Calculated properties

LDA predicts that the InSe/InSe bilayer at 0° twist with its top layer translated halfway from AbbA BccB to AbbA CaaC registry (0.5 GPa pressure applied perpendicular to the layers, first letter is the lowest site, anion sites in capitals) (remark: not checked against measurements) has an energy (enthalpy) relative to AbbA BccB stacking of 27.65 meV per unit cell and an interlayer spacing between the facing atomic planes of 2.939 Å.